Computed values

| Crystal | Space group | Case | Functional | Atomic volume [Å³ per atom] |
|---|---|---|---|---|
| Cu3VSSe3 | R3m, rhombohedral | - | HSE06 | 22.1 |
| AlSeCl | Pmmn, orthorhombic | at 1.5 GPa | rev-vdW-DF2 | 20.8 |